Computed values

## NaCl-type Al0.67Sc0.33N with zinc substituting for 12.5% of the cations and charge-balancing vacancies at 4.17% of the nitrogen positions, stress-free, one quasi-random Al26Sc16Zn6N46 cell
LDA results
remark: not checked against measurements
cell length a: 4.211 Å

## β-gallium oxide (space group C2/m), As substitutional on O (As(O)), on the O site with 4 Ga neighbours at a mean 2.01 Å, net spin 0 μB at charge +5 and 1 μB at charge +4
r²SCAN results
remark: it has rearranged away from the named sites; the same atoms are lower as another defect; one charge is never the lowest (negative U); an unsure charge correction; from an extrapolated curve; such barriers missed their lab check, and real ones can be far lower
classical barrier to electron trapping by the defect in charge state +5, from configuration-coordinate curves: 0.00 eV
ΔE_b for e⁻ capture (Marcus), initial charge state +5: 0.00 eV

## C replacing O in the TiN(001) / a-Ta2O5 / TiN(001) stack with 5.2 O atoms per nm² in excess, in the electrode's outer plane at interface 1, at a site bonded to 1 Ta + 1 Ti, 8.6×10¹³ per cm²
HSE06 results
remark: one site in one model; the defect moves or rebonds away from this site; includes a wider rearrangement of the stack; only its sign was checked against measurements
ΔΦ_B,n (> 0 when the effective work function increases): 0.02 eV

## amorphous In2O3, O atom (bonded to 4 In at 2.05 to 2.34 Å), defect-free, quenched sample 1
LAK on r²SCAN geometries results
remark: such values missed their lab check; a learned potential made the glass; the sign means little, as η is near 1
electric quadrupole coupling constant C_Q of the O-17 nucleus: -3.07 MHz

## La-doped wurtzite Al0.67Sc0.33N with La on 8.33% of cation sites, (0001) film at +3% biaxial strain, one quasi-random Al28Sc16La4N48 cell
r²SCAN results
remark: not checked against measurements
static dielectric tensor component ε_11 = ε_22 at constant strain (3 ∥ c): 11.77
static relative permittivity ε_r along c at constant strain: 18.04

## gaseous Ni(NH3)⁻, doublet, in loosely held pieces, anion of: amminenickel
ωB97X-D3(BJ) results
energy of zero-point vibrations: 0.958 eV
minimum harmonic frequency ω_min: 66 1/cm
highest harmonic vibrational frequency: 3584 1/cm

## bond scission of adsorbed WOCl that gives WCl* and O* on tungsten (110)
RPBE//rev-vdW-DF2 results
forward activation barrier from the adsorbed reactant: 0.90 eV

## hydroxylated α-Al2O3(0001), with 15.3 bridging OH per nm², band of the Si-Cl stretch of Cl bonded to Si (mixed with the motion of the slab's own bonds; one mode per cell) at the reacting site after the step O-H* + SiH2Cl2 → O-SiH2Cl* + HCl, 1.4 nm² cell
r²SCAN+rVV10 results
remark: the product may have lower forms
mean length of the bonds involved in the stretch: 2.088 Å
longitudinal interatomic force constant (Cartesian IFC) of the bond: 11.6 eV/Å²

## intermetallic Cu2Al3 (space group P-3m1), vacancy-mediated Cu self-diffusion jump, 2.85 Å jump with fractional vector 0.33, 0.67, 0.32
r²SCAN + a wind-force scattering model results
remark: this method missed its lab check; another atom leaves its site on the way; the jump passes through an intermediate minimum
K (= Z*_w·ρ, j ∥ jump direction, negative along the electron flow): -109 μΩ-cm
electromigration wind coefficient K, ρ × Z*_wind, with j ∥ c (negative = force in the direction of electron flow): -110 μΩ-cm
electron-wind coefficient K, wind effective charge times resistivity, for current perpendicular to c (negative for a force along the electron flow): -108 μΩ-cm

## h-ZrRuP (space group P-62m), r2SCAN structure
r²SCAN + SOC results
mean Fermi velocity v_F: 2.74 ×10⁵ m/s

## Ru(0001) with O adatoms occupying one in four hcp hollows in a (2×2) array, reaction Ti(NMe2)4 → Ti(NMe2)3* + NMe2* (dissociative adsorption), 1.01 nm² cell
rev-vdW-DF2//r²SCAN+rVV10 results
remark: not checked against measurements; other bonds change too
reaction energy relative to the separated reactants: -2.11 eV

## the aqueous cleavage of the V-O bond of VO(OH)2-OVO(OH)2 (a cluster model of V2O5) by HF2⁻, 3 further explicit waters, etchant at 1 mol/L, a path on which the metal first binds the new group
r²SCAN-D4/SMD//B3LYP-D4 results
remark: this method missed its lab check; the metal has fewer neighbors than in many solids, so may react far more easily than its film; the metal may hold too few waters; ωB97M-V's barriers on metals are below measured ones; forms with a further bridge, which can be much lower, were left out
Gibbs free energy barrier at 25 °C (largest rise from the reactants or any preceding minimum): 25.4 kJ mol⁻¹
log10 of the reaction rate per bond in 1/s from the Eyring equation at 25 °C with 1 M etchant: 8.3

## diamond cubic silicon (space group Fd-3m), substitutional Tl (Tl(Si)), charge 0, spin 1/2, about C3v symmetry, nucleus: Si with 3 Si at 2.33 Å and 1 Tl at 2.64 Å, with the most spin
r²SCAN on HSE06 geometries results
remark: probably depends on the cell's size
net spin within the atom's Voronoi cell: 0.164 electrons

## GeH(GeH3)(OH)-H + HO2⁻ reaction (aqueous Ge–H oxidation, Ge cluster model), 3 further explicit waters, etchant at 1 mol/L, an alternative to the lowest path found, one-step oxidation
ωB97M-V/C-PCM//B3LYP-D4 results
remark: this method missed its lab check; probably too high, as this functional overestimates saddles with a long O-O bond; ωB97M-V's barriers for Ge and SiGe are far above those from measured etch rates
Gibbs free energy barrier at 25 °C (largest rise from the reactants or any preceding minimum): 139.4 kJ mol⁻¹

## gas-phase reaction LaCp3 + NH3 → LaCp2(NH2) + CpH
transition-state theory on PBE0-D3(BJ) results
remark: not checked against measurements; the saddle lies below the separated products; the barrier from the reactants' complex may be much higher
lg(k′/s⁻¹) at 200 °C and 100 Pa coreactant partial pressure, pseudo-first-order: -6.2
lg(k′/s⁻¹) at 300 °C and 100 Pa coreactant partial pressure, pseudo-first-order: -4.6
lg(k′/s⁻¹) at 400 °C and 100 Pa coreactant partial pressure, pseudo-first-order: -3.4

## the aqueous equilibrium [Ge(OH)6]²⁻ + C6H8O7 ⇌ [Ge(C6H4O7)(OH)2(H2O)]²⁻ + 3 H2O, ligand, in any protonation state: citrate
ωB97M-V/SMD//B3LYP-D4 with 12 explicit outer waters results
remark: not checked against measurements, and ωB97M-V/SMD's mean absolute error on binding constants is 1.8 log units
log10(K_eq) at T = 25 °C: 16.6
standard Gibbs energy of reaction (Δ_rG°) at 25 °C: -94.9 kJ mol⁻¹

## HfO2:Mg (Pca2₁, 3.12% cation-site substitution, 1.56% of O sites vacant for charge balance), (111) film at +2% biaxial strain, one quasi-random Hf31MgO63 cell
r²SCAN+rVV10 results
effective coordination number of Mg: 5.4
mean Mg bond length: 2.121 Å
effective coordination number of Hf: 6.6
mean Hf bond length: 2.137 Å
effective coordination number of O: 3.4
mean O bond length: 2.137 Å

## amorphous In-Ga-Zn-O (In:Ga:Zn = 1:2:1), Ga atom (bonded to 4 O at 1.81 to 1.92 Å), defect-free, quenched sample 1
r²SCAN results
remark: such values missed their lab check; a learned potential made the glass; the sign means little, as η is near 1
⁷¹Ga quadrupole coupling C_Q (eQV_zz/h): 20.6 MHz
electric-field-gradient (EFG) asymmetry η: 0.90

## amorphous Si3N4 with 4.3 NH2 and 4.3 NH per nm², reaction [C5H7O2]* + Hf(NO3)4 → NO3* + [C5H7O2]Hf(NO3)3 at a full inhibitor layer of acetylacetone (enol) (bound by Hacac + NH2* → C5H7O2* + NH3; 3.4 per nm²), less one molecule per cell,, 1.16 nm² cell
ωB97M-V//r²SCAN+rVV10 results
remark: not checked against measurements; its edge-sharing tetrahedra may be unusually reactive; one patch of a glass that a learned potential made; the separated products may be too high; the slab has a lower form
reaction energy including product desorption, relative to the separated reactants: -0.31 eV

## the gas-phase dissociative electron attachment e⁻ + SiMe2Cl → SiMe2⁻ + Cl
r²SCAN-D4//ωB97X-D3(BJ) results
remark: not checked against measurements
E_th (thermochemical, 0 K): 3.45 eV

## CCHCHCHC adsorbed on Al-terminated γ-TiAl(110)
r²SCAN+rVV10//rev-vdW-DF2 results
remark: the same calculation in rev-vdW-DF2 missed its lab check; the slab's lower magnetic state isn't used
formation energy relative to CH4(g) and H2(g): 5.56 eV

## CH3F on Si-terminated C54-TiSi2(111)
rev-vdW-DF2 results
remark: this method missed its lab check on binding energies
Gibbs adsorption energy within the harmonic approximation at 200 °C and 10 Pa: 0.77 eV
Gibbs adsorption energy within the harmonic approximation at 300 °C and 10 Pa: 0.95 eV
Gibbs adsorption energy within the harmonic approximation at 400 °C and 10 Pa: 1.14 eV

## the aqueous cleavage of the Si-O bond of Si(OH)3-OGa(OH)2(H2O) (a cluster model of a silicate of Ga) by H3PO4, 3 further explicit waters, etchant at 1 mol/L, associative path
r²SCAN-D4/SMD//B3LYP-D4 results
remark: this method missed its lab check; the metal has fewer neighbors than in many solids, so may react far more easily than its film; the metal may hold too few waters; forms with a further bridge, which can be much lower, were left out
Gibbs free energy barrier at 25 °C (largest rise from the reactants or any preceding minimum): 54.9 kJ mol⁻¹
log10 of the reaction rate per bond in 1/s from the Eyring equation at 25 °C with 1 M etchant: 3.2

## wurtzite GaN with 25% Mg and 25% Si on the cation sublattice, stress-free, one quasi-random Ga24Mg12Si12N48 cell
r²SCAN+rVV10 results
remark: not checked against measurements
static dielectric tensor component ε_11 = ε_22 at constant strain (3 ∥ c): 9.35
static relative permittivity ε_r along c at constant strain: 10.21

## nickel adatom on iridium (111)
transition-state theory on RPBE with r²SCAN+rVV10's prefactor results
remark: the same calculation in r2SCAN+rVV10 missed its lab check on barriers; functionals disagree on its spin
adatom hop rate per path along the easy diffusion direction at 25 °C: 1.3e+09 s⁻¹
adatom hop rate per path along the easy diffusion direction at 100 °C: 6.3e+09 s⁻¹
adatom hop rate per path along the easy diffusion direction at 250 °C: 3.7e+10 s⁻¹
adatom hop rate per path along the easy diffusion direction at 400 °C: 9.7e+10 s⁻¹

## a-SiO2 with OH coverage of 4.1 nm⁻², surface Si atom (bonded to 3 O, and to C of the adsorbate; 1.4 Å below the adsorbate-free surface's top heavy atom) beside reacted CF2 (inserted into a surface Si-O bond), coverage 0.69 per nm²
r²SCAN+rVV10 results
remark: one small patch, and a learned potential made the glass; the surface is metastable, as it has a lower form; other products may be lower
Si-O bond length (min): 1.60 Å
max. Si-O bond distance: 1.65 Å
silicon–carbon bond distance to the adsorbate: 1.94 Å

## ferroelectric lithium tantalate, Na substitutional on Ta (Na(Ta))
r²SCAN results
remark: this charge state isn't settled
Q_Bader(Na), q = +4: 0.89 e
Q_Bader(Na), q = +3: 0.89 e
Q_Bader(Na), q = -1: 0.86 e
Q_Bader(Na), q = -2: 0.87 e
Q_Bader(Na), q = -4: 0.86 e

## Al(CH3)3Cl_ads → Al(CH3)3_ads + Cl_ads on aluminum-terminated RuAl(100)
harmonic transition-state theory on RPBE//rev-vdW-DF2 results
remark: an adsorbate has partly split
decadic logarithm of the forward rate coefficient in s⁻¹ at 200 °C: 12.7
decadic logarithm of the forward rate coefficient in s⁻¹ at 300 °C: 12.7
decadic logarithm of the forward rate coefficient in s⁻¹ at 400 °C: 12.7

## nickel monosilicide (space group Pnma), 0.2 at.% excess Ni
RPBE + dilute-defect thermodynamics results
remark: the same calculation in r2SCAN missed its lab check on diffusion in compounds; a lower path may exist
sum of effective vacancy formation and migration energies for Ni vacancy diffusion along b at 300 °C: 3.83 eV
Arrhenius activation energy of D_b for the Si antisite-vacancy pair at 300 °C, including defect formation and migration: 7.33 eV

## gas-phase reaction SiF3(acac) → SiF3 + acac, acac: acetylacetonato
ωB97M(2)//PBE0-D3(BJ) results
remark: not checked against measurements
bond dissociation energy at 298 K (as an enthalpy): 462.7 kJ mol⁻¹

## amorphous AlN, one He atom, at one cell's bottleneck, in a ring of 4 Al and 4 N atoms, centred 1.82 Å from the nearest atom of the undisturbed glass, closest contact He to Al 1.96 Å, at the transition state
r²SCAN+rVV10 results
remark: a learned potential made the glass
highest harmonic vibrational wavenumber of the guest in the rigid glass: 970 1/cm
harmonic vibrational frequency of the guest's 2nd highest mode with the glass atoms frozen: 540 1/cm

## SiH3OC(CH3)(CHC(CH3)(O)) adsorbed on Sc/Si-terminated ScSi(010) (axes c < a < b)
detailed balance with unit sticking on rev-vdW-DF2 results
remark: this method missed its lab check on binding energies; the program warned about an electronic state; a lower, chelated state may have been missed
log10 k_des (s⁻¹) at 200 °C: -17.5
log10 k_des (s⁻¹) at 300 °C: -10.9
log10 k_des (s⁻¹) at 400 °C: -6.3